Simulation summary

- amorphous InGaZnO4 (cooled at 270 K/ps), O atom (bonded to 2 Ga and 2 Zn; 3.95 Å from the defect) at an O vacancy (charge 0; the missing O was bonded to 2 In, 1 Ga and 1 Zn; nearest metals Zn at 1.8 Å, In at 1.9 Å, In at 2.7 Å, Ga at 3.3 Å and Ga at 3.5 Å): HSE06 on r²SCAN geometries (remark: such values missed their lab check; a learned potential made the glass; includes a lasting rearrangement of the glass; the sign means little, as η is near 1) ¹⁷O QCC (C_Q) 2.88 MHz